Crystal; Case; Theory; Remark; Result
P_Si substitutional defect at the (114) symmetric [11̄0]-tilt grain boundary in C11b WSi₂; solute replacing Si at 0.7 Å from the GB plane, coverage of 1 atom per 0.82 nm²; r2SCAN; not checked against measurements; impurity segregation energy with respect to a substitutional lattice site in bulk WSi₂ (negative if bound) -0.40 eV
Si substituting for W at the coincidence interface of tetragonal WSi2(110) with N-terminated TiN(111); one antisite atom per 0.71 nm², matched at 4:9 surface cells, rotated by 0.2°, TiN strained by 1.2% and 0.4%; PBEsol; "not checked against measurements; an idealized interface, with no sites tried inside the TiN; the antisite atom relaxes over 1 Å off that site"; E_seg,min (from a substitutional site in bulk WSi₂, negative if bound) -4.92 eV